Al12W2NbTi (Pmmm, No. 47), neutral tungsten antisite on the aluminum site (site 1 of 6), relative to the pure elements, supercell of 32 atoms | r2SCAN meta-GGA | formation energy: 1.25 eV
GaIn2PAs2 (Pm, No. 6), neutral phosphorus antisite on the arsenic site (site 1 of 4), relative to the pure elements, supercell of 24 atoms | PET-OMAD-S (machine-learned potential) | formation energy: -0.07 eV
NiScMg (P4/mmm, No. 123), neutral oxygen interstitial, relative to the pure elements, supercell of 24 atoms | HSE06 hybrid DFT (remark: doubtful: it includes the strain energy of another functional's geometry) | formation energy: -4.18 eV
Ba3NbTi2O9 (P-3m1), neutral Nb-on-Ti antisite, 30-atom cell, from the pure elements | PET-MAD-S 1.6 (machine-learned potential) | formation energy: 1.58 eV
Pt4Ti4GeSi3 (R3m, No. 160), neutral silicon vacancy (site 1 of 3), relative to the pure elements, supercell of 36 atoms | SevenNet-0+D3(BJ) (machine-learned potential) | formation energy: 2.67 eV
NiPtCo2 (I4/mmm, No. 139), neutral platinum vacancy, relative to the pure elements, supercell of 36 atoms | GGA-PBEsol | formation energy: 2.53 eV
Li7VN4 (P42/nmc), neutral V vacancy, 48-atom cell, from the pure elements | mBEEF (remark: doubtful: it includes the strain energy of another functional's geometry) | formation energy: 11.87 eV
Zn3CdMg2S6 (Cm, No. 8), neutral cadmium antisite on the magnesium site (site 2 of 2), relative to the pure elements, supercell of 24 atoms | r2SCAN meta-GGA | formation energy: 1.77 eV
Al8RhY2 (P4/mmm, No. 123), neutral helium interstitial, relative to the pure elements, supercell of 33 atoms | HSE06 hybrid DFT (remark: doubtful: it includes the strain energy of another functional's geometry) | formation energy: 1.37 eV
Sc2NS (P63/mmc), neutral N-on-S antisite, 32-atom cell, from the pure elements | PET-OMat-S (machine-learned potential) | formation energy: 1.48 eV
VNi2Al (P4/mmm), neutral V vacancy, 32-atom cell, from the pure elements | PET-OMat-S (machine-learned potential) | formation energy: 2.37 eV
InZn4Pt3La2 (P-4m2, No. 115), neutral platinum antisite on the zinc site (site 2 of 3), relative to the pure elements, supercell of 30 atoms | PET-MAD-S 1.6 (machine-learned potential) | formation energy: 0.10 eV
Pt6RhRu (P4/mmm, No. 123), neutral ruthenium antisite on the rhodium site, relative to the pure elements, supercell of 32 atoms | PET-OMAD-S (machine-learned potential) | formation energy: 0.37 eV
YRhPt (Imma), neutral Pt vacancy, 36-atom cell, from the pure elements | r2SCAN+SOC (remark: doubtful: it includes the strain energy of another functional's geometry) | formation energy: 3.05 eV
Ba4SbTe2Br (I4/mmm), neutral Te-on-Sb antisite, 40-atom cell, from the pure elements | SevenNet-0+D3(BJ) (machine-learned potential) | formation energy: -2.09 eV
Ga2Au2Ba (P4/nmm, No. 129), neutral gallium vacancy (5-fold site), relative to the pure elements, supercell of 40 atoms | HSE06 hybrid DFT (remark: doubtful: it includes the strain energy of another functional's geometry) | formation energy: 0.77 eV
Pt3Pd4Au (C2/m), neutral Au-on-Pd antisite (next to 3 Au, 4 Pd and 5 Pt), 32-atom cell, from the pure elements | r2SCAN+SOC (remark: doubtful: it includes the strain energy of another functional's geometry) | formation energy: 0.12 eV
Al2GaInSb4 (Amm2, No. 38), neutral gallium antisite on the aluminum site (site 2 of 2), relative to the pure elements, supercell of 32 atoms | r2SCAN+D4 | formation energy: 0.09 eV
Hg4CdMg2Te7 (Cm, No. 8), neutral tellurium vacancy (site 7 of 7), relative to the pure elements, supercell of 42 atoms | r2SCAN meta-GGA | formation energy: 3.56 eV
Zn6Au6Ca (P6/mmm, No. 191), neutral hydrogen interstitial, relative to the pure elements, supercell of 39 atoms | vdW-DF3-opt1 (remark: doubtful: it includes the strain energy of another functional's geometry) | formation energy: 0.54 eV
Ru6Nb2TaTi3 (P-3m1, No. 164), neutral ruthenium vacancy (next to 4 Nb and 4 Ti), relative to the pure elements, supercell of 36 atoms | r2SCAN+SOC | formation energy: 1.18 eV
Ga3AlP2Sb2 (Pm), neutral Ga vacancy (site 1 of 3), 32-atom cell, from the pure elements | SevenNet-l3i5 (machine-learned potential) | formation energy: 1.41 eV
SnCa3F2 (Cmcm, No. 63), neutral fluorine vacancy, relative to the pure elements, supercell of 24 atoms | SevenNet-0 (machine-learned potential) | formation energy: 5.77 eV
Ru2Rh3CoAl6 (I4/mmm), neutral Rh vacancy (14-fold site), 24-atom cell, from the pure elements | r2SCAN+rVV10 (remark: doubtful) | formation energy: 2.82 eV
VCaRbCl6 (P312, No. 149), neutral interstitial calcium, relative to the pure elements, supercell of 27 atoms | r2SCAN meta-GGA (remark: doubtful: the reference from which the result counts may be unsound) | formation energy: -5.43 eV
Sr2Mg4SnGe3 (P-4m2), neutral Mg vacancy (site 2 of 3), 30-atom cell, from the pure elements | BEEF-vdW (remark: doubtful: it includes the strain energy of another functional's geometry) | formation energy: 1.82 eV
ordered Sn0.3125Ge0.3125Si0.375 (P3m1, No. 156), neutral interstitial tin, relative to the pure elements, supercell of 48 atoms | GGA-PBEsol | formation energy: 1.14 eV
Pb7SeTe6 (I4/mmm), neutral Te-on-Pb antisite (site 2 of 4), 28-atom cell, from the pure elements | HSE06 hybrid DFT (remark: doubtful: it includes the strain energy of another functional's geometry) | formation energy: 1.72 eV
Rh3Al4 (R-3m), neutral H interstitial, 28-atom cell, Rh-rich | r2SCAN+SOC (remark: doubtful: it includes the strain energy of another functional's geometry) | formation energy: 0.10 eV
Ca2AgTeO6 (P1), neutral O vacancy (site 2 of 6), 30-atom cell, from the pure elements | r2SCAN meta-GGA (remark: doubtful: it includes the strain energy of another functional's geometry) | formation energy: 0.39 eV
Pt2MnZr (P4/mmm, No. 123), neutral manganese antisite on the platinum site, relative to the pure elements, supercell of 32 atoms | SevenNet-0 (machine-learned potential) | formation energy: 1.78 eV
Sc8PTe3S3 (R-3m, No. 166), neutral scandium vacancy (next to 3 S), relative to the pure elements, supercell of 30 atoms | r2SCAN meta-GGA | formation energy: 1.11 eV